| compound | symmetry | case | method | remark | result |
|---|---|---|---|---|---|
| LuNa2ScTe4 | P2/m, monoclinic | - | PET-OMat-S (machine-learned potential) | - | lowest zone-centre optic mode frequency (negative when imaginary) 46.87 cm⁻¹ |
| Ba3HfZr2P6 | C2/m | - | BEEF-vdW | - | electronic density of states near the Fermi level (within about 0.4 eV) 0.198 states/eV per atom |
| NaScO2 | R-3m | - | r²SCAN+D3(BJ) | doubtful | harmonic mean of the directional hole effective masses 0.979 m_0 |
| N3NbPb2 | C2/c, monoclinic | - | PET-MAD-S 1.6 (machine-learned potential) | - | formation energy -0.23 eV atom⁻¹ |
| FeRhPt | I4mm | +3.6% shear strain between [001] and [100] | PBEsol | not the ground state | electronic density of states near the Fermi level (within about 0.2 eV) 1.317 states/eV per atom; mean carrier speed at the Fermi energy 3.409 10⁵ m/s; spin polarization near E_F 24.98 %; largest local spin magnetic moment μ_spin 2.601 μ_B; strain-induced change in total energy 7.440 meV atom⁻¹; stress in shear 4.999 GPa |
| Hg2S3Se3Zn4 | P3m1, trigonal | - | Stillinger-Weber (force field) | - | cell volume per atom 23.0 Å³/atom |
| Hf2TaSe6 | R-3 | - | r²SCAN+D3(BJ) | - | calculated VBM–CBM gap 0.00 eV |
| Co2NiRuSi2 | P3m1, trigonal | - | GAM | - | net magnetic moment μ 0.22 Bohr magnetons per atom |